First-principles data

Formula  Case  Theory  Remark  Result
substitutionally Mo-doped Zn2SnO4 (P4122) (6.25% of Zn sites, 1.5×10²¹ cm⁻³)  ordered neutral dopants, site CN = 6 (O neighbors), undoped-host lattice (r2SCAN), w/o SOC  HSE06 on r²SCAN geometries  not checked against measurements  calculated centre of gravity of the majority-spin impurity band in the band gap above the top of the valence band 2.02 eV; calculated offset from the valence band maximum to the bottom of the majority-spin in-gap dopant band 1.85 eV; calculated upper edge of the majority-spin impurity band in the gap, measured from the valence band maximum 2.14 eV; occupancy of the majority-spin in-gap impurity band 100 %; projection of the spin-up (majority) in-gap impurity band onto the Mo atom 78 %; projection of the spin-up (majority) in-gap impurity band onto the atoms adjacent to Mo 14 %
GaAlAs2 (P-4m2) with C on 12.5% of the Ga sites (1.4×10²¹ cm⁻³)  ordered alloy, periodic array of neutral dopants, at the undoped r2SCAN lattice, no spin-orbit coupling  HSE06 on r²SCAN geometries  not checked against measurements; its carriers are neither clearly free nor bound  calculated centre of gravity of the majority-spin impurity band in the band gap above the top of the valence band 1.35 eV; calculated offset from the valence band maximum to the bottom of the majority-spin in-gap dopant band 0.66 eV; calculated upper edge of the majority-spin impurity band in the gap, measured from the valence band maximum 1.46 eV; occupancy of the majority-spin in-gap impurity band 75 %; projection of the spin-up (majority) in-gap impurity band onto the C atom 21 %; projection of the spin-up (majority) in-gap impurity band onto the atoms adjacent to C 37 %
Zn2SnO4 (P4122) with Mo on 6.25% of the Sn sites (7.7×10²⁰ cm⁻³)  periodic array of neutral dopants, at the undoped r2SCAN lattice, no spin-orbit coupling  r²SCAN  not checked against measurements  calculated centre of gravity of the majority-spin impurity band in the band gap above the top of the valence band 1.77 eV; calculated offset from the valence band maximum to the bottom of the majority-spin in-gap dopant band 1.68 eV; calculated upper edge of the majority-spin impurity band in the gap, measured from the valence band maximum 1.86 eV; occupancy of the majority-spin in-gap impurity band 100 %; projection of the spin-up (majority) in-gap impurity band onto the Mo atom 73 %; projection of the spin-up (majority) in-gap impurity band onto the atoms adjacent to Mo 16 %
crystalline AlAs (F-43m) containing 6.25 O_As impurities per hundred As sites (1.4×10²¹ cm⁻³)  neutral dopant in a 3m configuration, repeated periodically, cell clamped at the dopant-free r2SCAN lattice, SO coupling ignored  TASK on r²SCAN geometries  not checked against measurements  calculated centre of gravity of the majority-spin impurity band in the band gap above the top of the valence band 1.18 eV; calculated offset from the valence band maximum to the bottom of the majority-spin in-gap dopant band 0.88 eV; calculated upper edge of the majority-spin impurity band in the gap, measured from the valence band maximum 1.24 eV; occupancy of the majority-spin in-gap impurity band 100 %; projection of the spin-up (majority) in-gap impurity band onto the O atom 13 %; projection of the spin-up (majority) in-gap impurity band onto the atoms adjacent to O 36 %